Simulation summary

Q: What does LDA give for ordered W0.5Mo0.5Se2 in P-6m2 (remark: doubtful: it includes the strain energy of another functional's geometry)?
A: The formation energy per atom is -0.66 eV per atom.

Q: What does PBEsol give for Ag5FCl4 in I4/mmm?
A: The calculated bandgap energy is 0.18 eV.